First-principles data

Crystal; Symmetry; Case; Theory; Remark; Result
SrRh₂Zn; R-3m, rhombohedral; -; DFT-PBEsol; -; "density of states within about 0.2 eV of the Fermi energy 0.759 states/eV per atom; Fermi-surface average of vF 2.239 10⁵ m/s; isotropic shear modulus μ (Hill approximation) 32.32 GPa; E_Hill 85.56 GPa; elastic stiffness coefficient c11 217.3 GPa; elastic stiffness coefficient c12 88.34 GPa"
Mg₂SnS₃O; Cm, monoclinic; [001]–[010] shear strain: +3.6%; PET-OMAD-S (machine-learned potential); -; "strain energy Es 1.505 meV per atom; shear stress component 0.623 GPa"
HfPt2Si2; I4/mmm; -; hybrid DFT (HSE06); -; lowest optical-branch frequency at the BZ center (negative for an imaginary mode) -69.79 1/cm
Ru₃Cu₂Al₅; P4/mmm, tetragonal; -; MACE-MPA-0 (machine-learned potential); -; formation energy per atom -0.52 eV per atom
Mg₂ZnO₃; Immm, orthorhombic; -; DFT (LDA); -; mean atomic volume 10.1 Å³ per atom
Cs₂BaCaZnSe₄; Cm, monoclinic; ε_biax = +3% in the (010) plane; BEEF-vdW; -; computed lowest direct bandgap 1.480 eV
Ru₂CoCu; R-3m, rhombohedral; -; AM05; doubtful; net spin moment 0.23 μ_B/atom
Ca₃La₃AlGa₂Si₃; C2, monoclinic; -; hybrid DFT (HSE06); -; computed Eg 0.00 eV
SrGa₃; R-3m, rhombohedral; -; PET-OMat-S (machine-learned potential); -; "isotropic shear modulus μ (Hill approximation) 15.35 GPa; E_Hill 39.48 GPa; elastic stiffness coefficient c11 65.52 GPa; elastic stiffness coefficient c12 35.33 GPa; elastic stiffness coefficient c13 11.11 GPa; elastic stiffness coefficient c33 44.88 GPa"
CoCrN2; P63mc; -; hybrid DFT (HSE06); doubtful: a missing or small moment may come from starting with too little spin, or none; mean atomic volume 8.2 Å³ per atom
ordered Ta₀.₈Nb₀.₂N; P-6m2, hexagonal; -; r2SCAN+SOC; -; formation energy per atom -1.32 eV per atom
LiLu2RuO6; P21/c; -2.4% uniaxial strain along [010]; DFT (LDA); -; net spin moment 0.30 μ_B/atom